Formula	System	Method	Remark	Outward kinetic energy left to the MoF once it has escaped (estimated after a recoil of 7.908 eV) [eV]	Outward kinetic energy left to the MoF once it has escaped (estimated after a recoil of 10.68 eV) [eV]
initially bare Mo(100), then modified (added F: 2.5 per nm²)	recoil ejection of MoF from the surface, kick along the outward normal to the group MoF as a whole with ligands that it shared with its neighbours, which has 9 Mo-Mo and 1 F-Mo bonds to the surface and whose Mo lies 1.67 Å below the highest atom, 0.79 nm² cell at 0 K	r²SCAN molecular dynamics	not checked against measurements	0.25	3.09